First-principles data

Within DFT-r2SCAN, WRuPt4 (C2/m, no. 12) is found to have an unscreened plasma frequency of 4.28 eV, an RMS Fermi velocity of 3.54 ×10⁵ m/s, a resistivity–mean free path product (ρλ) of 10.4 ×10⁻¹⁶ Ω m², a minimum plasma frequency of 3.93 eV, a largest principal value of ω_p of 4.50 eV and a ρλ along the most favorable axis of 9.63 ×10⁻¹⁶ Ω m². Within DFT-r2SCAN, ScInAl (P-6m2, no. 187) is found to have a K_0 of 80 GPa.